Computed values

La2AgIn7 [P4mm]
functional: DFT-r2SCAN
partial DOS of La 5d states at EF per eV and La atom: 0.46
partial DOS of La 4f states at EF per eV and La atom: 0.13
partial DOS of Ag 4d states at EF per eV and Ag atom: 0.042
partial DOS of In 5s states at EF per eV and In atom: 0.055
partial DOS of In 5p states at EF per eV and In atom: 0.15

CmBr2 [P63/mmc]
functional: r2SCAN+rVV10
electron DOS effective mass: 2.6 m_e
electron effective density of states (Nc) at 300 K: 1e+20 per cm³
gap to the next-higher conduction band in the same spin channel: 0.43 eV
hole effective mass mp*: 0.67 m_e
m*_DOS,h: 1.9 m_e
Nv at 300 K: 6.4e+19 per cm³

Y3In5 [Cmcm]
functional: DFT-r2SCAN
modulus of elasticity in shear: 27.5 GPa
E-modulus: 72.1 GPa
Poisson ratio: 0.31
mass per unit volume: 6.77 g/cm^3
bulk modulus (K): 63.1 GPa
elastic anisotropy index Aᵁ: 0.27

BiGaO3 [P4mm]
functional: DFT-r2SCAN
pressure derivative of the band gap: 6.5 meV/GPa
calculated ∂Eg/∂(ln V): -0.70 eV
calculated rate of change of the minimum vertical gap with the natural logarithm of volume: 0.80 eV
bulk modulus (K): 108 GPa

La4BiAsSe2 [P2/m]
functional: r2SCAN+rVV10
average volume per atom: 30.5 Å3/atom

RbZnInCl6 [P-31c]
functional: r2SCAN+rVV10
number of electrons in occupied 4p states per Rb atom: 6.0
Rb 4p-band center vs. VBM (occupied states): -8.29 eV
number of electrons in occupied 3d states per Zn atom: 10
Zn 3d-band center vs. VBM (occupied states): -4.61 eV
number of electrons in occupied 5s states per In atom: 0.8
In 5s-band center vs. VBM (occupied states): -5.97 eV

C26H26Cu2N8O8 [P-1]
functional: r2SCAN+rVV10
Pugh's ductility index (B/G): 1.95
P-wave velocity VP: 4.24 km/s
vt: 2.34 km/s
average elastic wave velocity vm: 2.61 km/s
characteristic Debye temperature Θ: 362 K
minimum lattice thermal conductivity: 1.1 W/mK

TlIn2GaCl6 [R3]
functional: r2SCAN+rVV10
electron DOS effective mass: 1.8 m_e
electron effective density of states (Nc) at 300 K: 6e+19 per cm³
energy difference between the first and second conduction bands: 0.84 eV
hole effective mass mp*: 2.4 m_e
m*_DOS,h: 6.6 m_e
Nv at 300 K: 4.2e+20 per cm³

CsKPdF6 [P3m1]
functional: r2SCAN+SOC
valence-band spin splitting: 6 meV
conduction-band spin splitting: 3 meV

ScCoGa3 [Pm-3m]
functional: DFT-r2SCAN
reflectivity at 450 nm: 52 %
reflectivity at 550 nm: 51 %
reflectivity at 633 nm: 51 %
reflectivity at 650 nm: 51 %

Y6SnGe2S3 [C2/m]
functional: DFT-r2SCAN
density of states at the Fermi energy including spin-orbit interaction: 0.23 per eV per atom

CsTl2GaF6 [R-3m]
functional: DFT-r2SCAN
enthalpy of formation: -2.59 eV per atom

PrRu4P12 [Im-3]
functional: DFT-r2SCAN
nearest-neighbour spacing d(P–P): 2.29 Å
nearest-neighbour bond length d(Ru–P): 2.36 Å
nearest-neighbour bond length d(Pr–P): 3.12 Å

SrMg2Zn2Si2 [R-3m]
functional: DFT-r2SCAN
EFG tensor eigenvalue Vzz for Si: -1.55 ×10²¹ V/m²
quadrupole asymmetry parameter for silicon: 0.00

KSbTeSe [P3m1]
functional: r2SCAN+rVV10
nearest-neighbour bond length d(Sb–Se): 2.93 Å
nearest-neighbour bond length d(Sb–Te): 3.06 Å
nearest-neighbour bond length d(K–Se): 3.30 Å

Hf3NbSn2C2 [P3m1]
functional: DFT-r2SCAN
normalized first moment of the occupied Sn 5p projected density of states about EF: -3.50 eV
number of electrons in occupied 2p states per C atom: 3.3
normalized first moment of the occupied C 2p projected density of states about EF: -4.11 eV

Y2Ni3Si2 [C2/m]
functional: DFT-r2SCAN
⟨q_Bader⟩(Y): 1.58 e
⟨q_Bader⟩(Ni): -0.72 e
⟨q_Bader⟩(Si): -0.49 e

SrCaSn [Pnma]
functional: r2SCAN shifted to the HSE06 gap
refractive index for 589 nm light polarised parallel to the a-axis: 4.20
RI at 589 nm (along b): 3.38
index of refraction along c at a wavelength of 589 nm: 4.26

CaInCr2O8 [I-4m2]
functional: r2SCAN+U shifted to the HSE06 gap
no(589 nm): 3.26
index of refraction along c at a wavelength of 589 nm: 4.33

Nd2Te4O11 [C2/c]
functional: DFT-r2SCAN
splitting of the top two valence bands: 0.15 eV

Ba3SrMg8 [R3m]
functional: DFT-r2SCAN
unscreened Drude plasma energy: 3.01 eV
smallest eigenvalue of the unscreened plasma frequency tensor: 2.82 eV
lowest-energy plasmon: 8.97 eV
quasi-static Q_LSPR (−ε1/ε2) at 633 nm: 1.4
αs (opaque sample): 30 %
luminous transmittance of a 10 nm thick film: 48 %

NaLuAs2O7 [C2]
functional: DFT-r2SCAN
splitting of the top two valence bands: 0.02 eV

La2PdCuAs2O2 [P-4m2]
functional: DFT-r2SCAN
product of resistivity and electron mean free path along the least favourable axis: 389 ×10⁻¹⁶ Ω m²

Pd8AuSb2 [Cm]
functional: DFT-r2SCAN
product of resistivity and electron mean free path along the least favourable axis: 22.3 ×10⁻¹⁶ Ω m²